| Formula | Space group | Theory | Electron-phonon coupling λ |
|---|---|---|---|
| NbZr₂C₂ | #12 | linear response in r2SCAN | 0.42 |
| B20 TcSi | - | linear response in r2SCAN | 0.57 |